When rearranged F-containing amorphous Al$_2$O$_3$ after adsorption of 1.8 HF/nm² (A = 1.11 nm² per surface cell) is calculated with RPBE//r2SCAN+rVV10 (remark: a rebuilt layer, which a real surface needn't reach; one patch of a glass that a learned potential made), the vacuum-level shift ΔE$_{vac}$ from the unmodified surface, with the slab-interior potential as reference is -0.33 eV. We ran PBEsol ΔSCF on r2SCAN+rVV10 geometries on a C atom (in C4H12NSi; bonded to 3 H and N; one of 2 alike) of the adsorbed product of the step SiMe2(NMe2)2 → SiMe2(NMe2)* + NMe2* on bare TiN(100) (coverage 0.86 per nm²) (remark: not checked against measurements; the product may have lower forms; the hole is probably overscreened in this small cell) and found that its work-function-corrected C 1s BE shift (adsorbate-free surface Φ added) relative to C bonded to 3 H and N in gas-phase Me2Si(NMe2)2 is -1.79 eV.